- gaseous Mo(NH3), name: amminemolybdenum: ωB97M-V//ωB97X-D3(BJ) (remark: a ground state's spin is unsure) energy change on geometry relaxation after vertical electron attachment to the neutral (anion breaks into loosely associated fragments) -0.26 eV
- theta-Al₂O₃, pair made of H at an interstitial site and a Si atom occupying an Al lattice site, charge +1, spin 1/2, on the Al site with 4 O at a mean 1.77 Å, about C1 symmetry, nucleus: H with 1 O at 1.41 Å, part of the defect and with the most spin: r²SCAN on HSE06 geometries (remark: this charge is never the stable one) ¹H Fermi contact coupling 757 MHz, ¹H dipolar hyperfine coupling T (A∥ = a_iso + 2T) 15.0 MHz, site spin magnetisation (Voronoi-cell integration) 0.467 electrons
- wurtzite GaN (space group P6₃mc, hexagonal), pair made of a Mg atom occupying a Ga lattice site and an In atom occupying a Ga lattice site, charge -1, Cs symmetry, local vibrational mode: the 2nd highest of 3, in a phonon gap: HSE06 at r²SCAN's lattice (remark: its lab check passed, but had no case like this) harmonic frequency ω 370 1/cm
- CoCp(CO)2 adsorbed on Si-terminated CoSi2(111) precovered with 8.1 H per nm², 1.49 nm² cell: RPBE//rev-vdW-DF2 (remark: the same calculation in rev-vdW-DF2 missed its lab check on clean surfaces; the layer has a lower arrangement that the search missed) adsorbate binding energy (negative = attractive) 0.10 eV
- (100) silicon with a 2×1 dimer reconstruction and every dimer atom singly Br-terminated, etch step (*Si)2(*SiBr)SiBr + H2O(g) + H2O(g) → (*Si)2(*SiBr)Si(OH) + HBr(g) + H2O(g) (H2O replacing Br, with a second H2O as the proton's relay), 1.18 nm² supercell: HSE06-D3(BJ)//r²SCAN+rVV10 (remark: its k-points omit Γ, so the gap may be too wide) calculated pre-reaction bandgap of the thin slab with surface states 1.93 eV, E_HOMO (slab, before reaction, vs. vacuum) -6.26 eV, slab conduction band minimum (CBM) including surface states, relative to vacuum, before reaction -4.33 eV, calculated post-step slab gap (thin slab, incl. surface states, free of gaseous products) 1.92 eV, highest occupied energy level of the slab relative to vacuum after the reaction step and removal of any gaseous product -6.27 eV, lowest unoccupied energy level of the slab relative to vacuum after the reaction step and removal of any gaseous product -4.34 eV
- amorphous SiO2 with 4.1 OH per nm², etch step (*O)2SiF2 + H2O(g) + H2O(g) → (*O)SiF2(OH) + *OH + H2O(g) (H2O breaking the Si-O back bond, with a second H2O as the proton's relay; once the site has reacted with 1 HF), at the Si that starts bonded to F at 1.57, F at 1.58, O at 1.60 and O at 1.61 Å, whose 1.61 Å bond breaks, 1.45 nm² cell: RPBE//r²SCAN+rVV10 (remark: r2SCAN+rVV10 missed its lab check on barriers; a higher saddle may lie on the way; one patch of a glass that a learned potential made; one site of one small amorphous model; the surface is metastable, as it has a lower form) activation energy from the adsorbed state 1.15 eV, overall energy barrier (largest increase from any state to a subsequent one, including desorption) 1.15 eV
- second intermediate in the aqueous cleavage of the Si-N bond of Si(NH2)2-NH in the ring Si(NH2)2NH(SiH2NH)3 (a cluster model of silicon nitride) by HF with H3O⁺, 3 further explicit waters, etchant at 1 mol/L, its parts already together, associative path; at this point: adduct: B3LYP-D4/C-PCM Si–N distance to the leaving group 1.755 Å, silicon–oxygen distance in the new bond 1.656 Å, angle between the newly formed bond and the leaving-group bond 116 deg
- Mo (space group Im-3m, cubic), ordered substitutional alloy with Ag occupying 1/16 of the Mo sites, Mo₁₅Ag (Pm-3m), neutral cell, [100] uniaxial tension with lateral and shear stresses relaxed: RPBE Cauchy stress at 1% tensile strain 2.78 GPa, Cauchy stress at 2.5% tensile strain 6.62 GPa, Cauchy stress at 5% tensile strain 12.2 GPa, Cauchy stress at 7.5% tensile strain 16.5 GPa, Cauchy stress at 10% tensile strain 19.3 GPa, Cauchy stress at 11.2% tensile strain 19.8 GPa
- Li at the Σ3 (111)[1-10] symmetric tilt grain boundary in fcc Cu, one solute atom per 0.66 nm²: r2SCAN (remark: not checked against measurements) segregation energy to the free surface, referenced to a substitutional solute in bulk Cu, without solute migration to another surface site after cleavage (negative favours segregation) -0.38 eV
- 4H-SiC, pair made of a Mg atom occupying a Si lattice site and a Mg atom occupying a Si lattice site, 4H polytype, charge -1, spin 3/2, on the hexagonal site of Si and the quasi-cubic site of Si, about C1 symmetry, nucleus: C with 3 Si at 1.82 to 1.84 Å and 1 Mg at 2.10 Å, 3.21 Å from the atom with the most spin: DD-PBE0 on HSE06 geometries ¹³C isotropic hyperfine parameter a_iso 8.20 MHz, ¹³C anisotropic hyperfine parameter b (A∥ = a + 2b) 5.93 MHz, site spin magnetisation (Voronoi-cell integration) 0.190 electrons
- amorphous In-Zn oxide (In:Zn = 2:1), O atom (bonded to 3 In and 1 Zn; 2.58 Å from the defect) at interstitial H (charge -1; as a hydroxyl; nearest metals Zn at 2.1 Å, Zn at 2.4 Å, In at 2.7 Å, In at 2.8 Å and In at 2.9 Å): r2SCAN (remark: not checked against measurements; a learned potential made the glass; it may ionize in a larger cell; metals trap two of the electrons, and in HSE06 such forms are almost never as stable as charge +1; without the cell's charged background, about 0.2 eV higher per unit of positive charge; with the core hole its sign may differ) initial-state chemical shift of the O 1s binding energy from its mean in the defect-free film 0.02 eV, initial-state contribution to the O 1s binding energy shift, referenced to the same atom with no defect present 0.02 eV
- wurtzite ZnO (space group P63mc), Li on Zn's site next to S on O's site, charge 0, spin 1/2, about Cs symmetry, nucleus: O with 4 Zn at 1.95 to 1.99 Å, 3.29 Å from the atom with the most spin, mean of 2 alike: r²SCAN on HSE06 geometries (remark: this charge is never the stable one) ¹⁷O NQCC -0.90 MHz, site spin magnetisation (Voronoi-cell integration) 0.022 electrons
- gaseous SiBr(OMe)3, name: bromotrimethoxysilane: G0W0@ωB97X-D3(BJ)//ωB97X-D3(BJ) IE of occupied level 1, numbered from the top with degenerate levels merged 10.7 eV, IE of occupied level 2, numbered from the top with degenerate levels merged 11.3 eV, IE of occupied level 3, numbered from the top with degenerate levels merged 11.6 eV, IE of occupied level 4, numbered from the top with degenerate levels merged 12.0 eV, IE of occupied level 5, numbered from the top with degenerate levels merged 12.3 eV, IE of occupied level 6, numbered from the top with degenerate levels merged 13.9 eV
- Ti₃AlC(001)/m-HfO₂(001)/Ti₃AlC(001) stack, O atom (bonded to 2 Hf at 1.92 to 2.12 Å and 1 Mg at 1.95 Å; bonded to the added Mg; 3.4 Å into the monoclinic HfO2(001) from the electrode's outer plane) at Mg on Hf's site (2.9 Å into the monoclinic HfO2(001) from the electrode's outer plane) in a stack: r²SCAN ΔSCF (remark: atoms' shifts narrowly missed their lab check; one small model of the interface; the stack's own moments are left out) O 1s core-level shift relative to the same atom in the defect-free structure -0.41 eV
- bixbyite In₂O₃, pair made of an O-site vacancy and a N atom occupying an O lattice site, overall spin moment 0 μB when the defect charge is +3, 1 μB when it is +2, metastable arrangement when it is +2: HSE06 (remark: one charge is never the lowest (negative U); the pair isn't bound at some charges; depends on the cell's size) (2+/3+) defect level above the top of the valence band 2.38 eV, (2+/3+) defect level below the bottom of the conduction band 0.22 eV
- amorphous InGaZnO4, reaction Zn-O + CH3OH → Zn-OCH3 + H-O of one molecule with one Zn-O bond, lowest found in a search over such bonds: rev-vdW-DF2 on r²SCAN+rVV10 geometries (remark: barely checked against measurements; a learned potential made the glass; probably about 0.2 eV too low, to judge by coupled cluster on molecules; the search is unsure in glasses with a metal; the molecule may have easier ways to react; a higher saddle may lie on the way) ΔE‡ (relative to the separated gas molecule and glass) 1.19 eV